Calculated properties

* Pd6Bi3Sb in Pmm2: r2SCAN E_f -0.3 eV atom⁻¹
* Cs3AlF6 in R-3c: r2SCAN net magnetic moment μ 0.0 μB/atom
* CoCs₃O₄ in Pmma, No. 51: r²SCAN+U theoretical band gap Eg 0.9 eV
* polarite (BiPd): r2SCAN net magnetic moment μ 0.0 μB/atom
* AgAuI₆Rb₂ in C2/m, No. 12: r²SCAN+rVV10 E_f -0.8 eV atom⁻¹
* Cu3Au-type Mn₃Rh: PBE volume per atom 13 Å3/atom
* NiO₂Pd in R3̄m, No. 166: PBE maximum atomic magnetic moment μ_max 0.66 μ_B, magnetization 0.00 T, Fermi-level spin polarization magnitude 0.0 %, FM stabilisation energy against the most favourable competing order -35 meV per magnetic atom
* In2SeS in R3m: HSE06 net magnetic moment μ 0.0 μB/atom
* AlAuV in P6₃/mmc, No. 194: r2SCAN net magnetic moment μ 0.0 μB/atom
* Cs2NaNiF6 in C2/m: r²SCAN+U E_f -2.7 eV atom⁻¹
* IrPrSi₃ in I4mm, No. 107: PBE volume per atom 18 Å3/atom
* Al₂Mg₂N₅Sb in Pna2₁, No. 33: HSE06 theoretical band gap Eg 3.6 eV